Simulation summary

Calculations on LaAgO3 (lanthanum silver oxide) in R-3c (in the LaCuO3 lattice) with HSE06 yield a calculated energy band gap of 0.00 eV.